[DFT (r2SCAN)] zinc-blende MgSe in F-43m, no. 216, substitutional Ge on the Se site, 1/27 substitution: lattice parameter along the a axis = 5.959 Å, average distance from the dopant site to its 4 nearest neighbors = 2.676 Å, relative change in mean atomic volume = 0.600 %
[DFT (r2SCAN)] tetragonal Hf2Zr2Ni3As8 in P-4m2, no. 115: lattice parameter along the a axis = 3.803 Å, c lattice constant = 17.50 Å
[hybrid DFT (HSE06)] triclinic Na4Zr2Ge4SO13 in P1, no. 1: lattice parameter along the a axis = 5.635 Å, lattice parameter b = 6.836 Å, c lattice constant = 9.591 Å
[DFT (r2SCAN)] orthorhombic Ti4BN2 in Cmcm, no. 63, substitutional C on the N site, 1/12 substitution: lattice parameter along the a axis = 3.047 Å, lattice parameter b = 9.906 Å, c lattice constant = 10.23 Å, average distance from the dopant site to its 6 nearest neighbors = 2.102 Å, relative change in mean atomic volume = 0.456 %
[DFT (r2SCAN)] SnSi5C6 in C222, N substituting for C (next to 4 Si), 1 in 12: lattice parameter along the a axis = 4.459 Å, lattice parameter b = 13.32 Å, c lattice constant = 4.461 Å, average distance from the dopant site to its 4 nearest neighbors = 1.937 Å, relative change in mean atomic volume = -0.884 %
[r2SCAN+rVV10] trigonal ZrMoS2Te2 in P3m1, no. 156, substitutional In on the Mo site, 1/4 substitution: lattice parameter along the a axis = 3.643 Å, c lattice constant = 13.01 Å, average distance from the dopant site to its 6 nearest neighbors = 2.812 Å, relative change in mean atomic volume = 3.942 %
[DFT (r2SCAN)] orthorhombic InGaNAs in Pmc21, no. 26, substitutional O on the N site, 1/8 substitution: lattice parameter along the a axis = 3.864 Å, lattice parameter b = 6.562 Å, c lattice constant = 5.949 Å, average distance from the dopant site to its 4 nearest neighbors = 2.177 Å, relative change in mean atomic volume = 0.974 %
[DFT (r2SCAN)] tetragonal Cu2ZnGaTe4 in I-42m, no. 121, substitutional Fe on the Zn site, 1/4 substitution: lattice parameter along the a axis = 5.965 Å, c lattice constant = 12.12 Å, average distance from the dopant site to its 4 nearest neighbors = 2.602 Å, relative change in mean atomic volume = -0.058 %
[DFT (r2SCAN)] rhombohedral ordered Al0.75Ga0.25Sb0.75As0.25 in R3m, no. 160, substitutional Sn on the Ga site, 1/4 substitution: lattice parameter along the a axis = 8.582 Å, c lattice constant = 10.62 Å, average distance from the dopant site to its 4 nearest neighbors = 2.819 Å, relative change in mean atomic volume = 2.012 %
[hybrid DFT (HSE06)] KLaSiSe4 in P21: lattice parameter along the a axis = 6.886 Å, lattice parameter b = 7.047 Å, c lattice constant = 9.139 Å
[r2SCAN+D3(BJ)] RuI3 in P63/mcm: lattice parameter along the a axis = 7.000 Å, c lattice constant = 6.157 Å; vs measured: a = 6.982, c = 6.231 Å (hexagonal)
[DFT (r2SCAN)] tetragonal VRh2Ga in P4/mmm, no. 123, substitutional Au on the Rh site, 1/16 substitution: lattice parameter along the a axis = 2.803 Å, c lattice constant = 6.924 Å, average distance from the dopant site to its 12 nearest neighbors = 2.740 Å, relative change in mean atomic volume = 0.956 %
[DFT (r2SCAN)] Zr3Pd2Zn7 in C2/m, Y substituting for Zr (15-fold site), 1 in 9: lattice parameter along the a axis = 8.980 Å, lattice parameter b = 5.183 Å, c lattice constant = 8.940 Å, average distance from the dopant site to its 15 nearest neighbors = 3.166 Å, relative change in mean atomic volume = 1.254 %
[DFT (r2SCAN)] HfZrCTe in P63mc, I substituting for Te, 1 in 8: lattice parameter along the a axis = 3.544 Å, c lattice constant = 13.22 Å, average distance from the dopant site to its 6 nearest neighbors = 3.009 Å, relative change in mean atomic volume = 0.490 %
[DFT (r2SCAN)] trigonal CaMg5P4 in P-3m1, no. 164: lattice parameter along the a axis = 4.187 Å, c lattice constant = 13.49 Å
[hybrid DFT (HSE06)] Al5NP4 in I-4: lattice parameter along the a axis = 8.257 Å, c lattice constant = 5.237 Å, crystallographic density Dx = 2.538 g/cm³, average nearest-neighbor distance = 2.142 Å, average Al nearest-neighbor distance = 2.023 Å